Computed values

Nb2PtAl3 (R-3m); PBEsol+SOC; energy of formation -0.65 eV per atom
Mo2B (P-31m); SevenNet-l3i5 (machine-learned potential); energy of formation -0.22 eV per atom [experimental value: Mo2B (tetragonal, I4/mcm): formation enthalpy -106.8 kJ/mol]
InAlS3 (R3c), biaxially strained by +1% in the (0001) plane; HSE06@PBE; theoretical smallest direct gap 2.667 eV
AgSn2Sb (P4/mmm); DFT-LDA; volume 25.0 Å³ per atom
C8H18N2Te4 (C2/m), biaxially strained by +0.75% in the (100) plane; rVV10 (remark: doubtful: the cell isn't fully relaxed); mean electron mass 1.20 electron masses
ScCu2Al3 (P6/mmm); rMS-RPBEl; density of states within about 0.2 eV of the Fermi level 0.276 states/eV per atom
molybdenum digermanide (P6_222), (0001) plane strained biaxially by +1.5%, remaining dimensions unchanged; r2SCAN meta-GGA; energy relative to the unstrained cell 7.769 meV/atom; mean in-plane stress, positive in tension 5.266 GPa
C10H8As3O6V (C2); DFT-LDA; theoretical band gap 1.69 eV